DFT results

Within vdW-DF-cx, Ti$_{3}$Ru$_{2}$PtFe$_{3}$Al$_{3}$ [Imm2] (remark: doubtful: it includes the strain energy of another functional's geometry) is found to have a formation energy referenced to the F$\bar{4}$3m phases of TiRuFeAl and TiPtFeAl of -53.63 meV per atom.